Q: What does HSE06+SOC give for the interface of Ge with Ge<sub>0.59375</sub>Si<sub>0.40625</sub>, pseudomorphic on Ge(001)?
A: The conduction band discontinuity ΔE<sub>c</sub> (positive if higher in the second layer) is -0.243 eV, the valence band discontinuity ΔE<sub>v</sub> (positive if higher in the first layer) is 0.238 eV, the computed band gap of the first layer is 0.716 eV and the computed band gap of the second layer is 0.710 eV.

Task: estimate the HSE06+SOC result for the interface of Al<sub>0.3125</sub>Ga<sub>0.6875</sub>As<sub>0.875</sub>Sb<sub>0.125</sub> with AlAs<sub>0.5</sub>P<sub>0.1875</sub>Sb<sub>0.3125</sub>, pseudomorphic on GaAs(001).
Answer: conduction band discontinuity ΔE<sub>c</sub> (positive if higher in the second layer) -0.290 eV, valence band discontinuity ΔE<sub>v</sub> (positive if higher in the first layer) 0.148 eV, computed band gap of the first layer 1.479 eV and computed band gap of the second layer 1.337 eV